Simulation summary

Calculations on K6NbPSe8 [R3] with DFT-PBE yield an E_form of -1.0 eV per atom.